Simulation summary

- Y5Sb4S (Immm): r2SCAN+rVV10 nearest neighbours (Y–S) 2.92 Å, nearest neighbours (Y–Sb) 3.02 Å
- cubic Mo$_4$ZrY (F$\bar{4}$3m): DFT (r2SCAN) nearest neighbours (Mo–Mo) 2.72 Å, nearest neighbours (Y–Mo) 3.19 Å, nearest neighbours (Zr–Mo) 3.19 Å
- tetragonal Ru$_2$SrGe$_2$ (I4/mmm): DFT (r2SCAN) bulk modulus 83 GPa
- trigonal AlAcTeO$_6$ (P$\bar{3}$1c): DFT (r2SCAN) nearest neighbours (Al–O) 1.92 Å, nearest neighbours (Te–O) 1.93 Å, nearest neighbours (Ac–O) 2.54 Å
- cubic Ti$_4$Ag$_3$LaO$_{12}$ (Im$\bar{3}$): DFT (r2SCAN) site moments (Ag) 0.32 μB, site moments (O) 0.09 μB
- tetragonal ZnAgRu (P4/nmm): DFT (r2SCAN) bulk modulus 147 GPa
- CaSi(BO3)2 (R-3): DFT (r2SCAN) elastic constant (C15) -28.3 GPa
- monoclinic SnInMg (P2/m): DFT (r2SCAN) absorption of a small sphere in water (400 to 700 nm) 8.2 μm²/μm³, absorption of a small sphere in water (700 to 1350 nm) 1.1 μm²/μm³